DFT results

tetragonal ZnNiO2 (P4/mmm, tetragonal) (temperature: 300, grain: 20) was studied in r²SCAN+U (remark: without scattering by spins), where its lattice thermal conductivity in its best direction at 300 K by the Boltzmann equation in r2SCAN+U equals 20.52 W/(m K), its mean lattice thermal conductivity with one isotope of each element at 300 K by the Boltzmann equation in r2SCAN+U equals 20.30 W/(m K), its lattice thermal conductivity along a at 300 K by the Boltzmann equation in r2SCAN+U equals 20.52 W/(m K), its lattice thermal conductivity along b at 300 K by the Boltzmann equation in r2SCAN+U equals 20.52 W/(m K) and its lattice thermal conductivity along c at 300 K by the Boltzmann equation in r2SCAN+U equals 18.72 W/(m K). monoclinic Ba2CuReN4 (P2_1/m, monoclinic) was studied in DFT (r2SCAN), where its formation energy equals -0.79 eV/atom. Within DFT (r2SCAN), trigonal Ga10ON8 (P3m1, trigonal) is found to have a formation energy of -0.60 eV/atom. NaGdTiMoO6 (P21) was studied in r²SCAN+U, where its volume equals 11.6 Å³/atom. The (011) facet of monoclinic K5CuO4 (P2_1/c, monoclinic) was studied in r²SCAN+U (remark: perhaps lowered by a distortion), where its surface energy equals 0.39 J/m2. Within r²SCAN+rVV10, orthorhombic AcTe2S (Cmcm, orthorhombic) is found to have a formation energy of -1.53 eV/atom. cubic MgMo2O4 (Fd-3m, cubic) was studied in r²SCANh, where its formation energy equals -2.13 eV/atom. Within hybrid DFT (HSE06), TlCuF6 (R-3) (temperature: 300) is found to have a share of the heat-carrying phonons' scattering that is by four-phonon collisions at 300 K by the Boltzmann equation in HSE06 of 15.4 % and a free path beyond which half of the heat is carried at 300 K by the Boltzmann equation in HSE06 of 43.5 nm.